Calculated properties

We ran B3LYP-D4/C-PCM on the second intermediate in the aqueous cleavage of the Si-O bond of Si(OH)2F-OSi(OH)3 (a cluster model of SiO2) by H2SO4 (3 further explicit waters, etchant at 1 mol/L, its parts already together, associative path; at this point: adduct) and found that its silicon–oxygen separation along the bond to the leaving group is 1.979 Å.

We ran B3LYP-D4/C-PCM on the second intermediate in the aqueous cleavage of the Si-O bond of Si(NHSiH3)(OSiH3)(OH)-OSiH3 (a cluster model of silicon oxynitride) by acid hydrolysis with H3O⁺ (3 further explicit waters, etchant at 1 mol/L, associative path; at this point: adduct) and found that its silicon–oxygen separation along the bond to the leaving group is 1.708 Å.

We ran B3LYP-D4/C-PCM on transition state 2 of the aqueous-phase Si(OSiH3)2(OH)-OH + HF reaction (Si–O scission, cluster model of SiO2) (3 further explicit waters, etchant at 1 mol/L, associative path; at this point: 2 H transfers) and found that its silicon–oxygen separation along the bond to the leaving group is 1.779 Å and its absolute value of the imaginary frequency is 424 cm^-1.

When the first transition state in the aqueous cleavage of the Si-O bond of Si(OSiH3)2(OH)-OSiH3 (a cluster model of SiO2) by F⁻ with NH4⁺ (3 further explicit waters, etchant at 1 mol/L, its parts already together, associative path; at this point: Si-F forms) is calculated with B3LYP-D4/C-PCM, the silicon–oxygen separation along the bond to the leaving group is 1.640 Å, the absolute value of the imaginary frequency is 135 cm^-1, the forming Si–F bond distance is 2.219 Å and the ∠(incoming group···central atom–leaving group) is 81 degrees.